Simulation summary

## MoTe in P63/m
HSE06 hybrid DFT results
computed minimum direct band gap: 0.29 eV

## Ba2AlNbO6 in Pmc21
HSE06 hybrid DFT results
computed minimum direct band gap: 4.86 eV
computed SOC-corrected band gap: 4.85 eV

## Na4GaVN4 in I222
HSE06 hybrid DFT results
computed minimum direct band gap: 3.06 eV

## AgC12As4N12F31 in P1
HSE06+D3 results
computed minimum direct band gap: 3.87 eV
mass density: 2.47 g cm⁻³

## Na3LaAs2 in P-3m1
HSE06 hybrid DFT results
computed minimum direct band gap: 2.04 eV
computed SOC-corrected band gap: 1.42 eV

## AlCrV2O6 in R3
HSE06 hybrid DFT results
computed minimum direct band gap: 2.59 eV
energy above the convex hull of competing phases: 26 meV per atom

## Tl4TiS4 in P21/m
HSE06 hybrid DFT results
computed minimum direct band gap: 2.40 eV

## Y3Ga3Ti2O12 in Ia-3d
HSE06 hybrid DFT results
computed minimum direct band gap: 2.15 eV
computed SOC-corrected band gap: 2.15 eV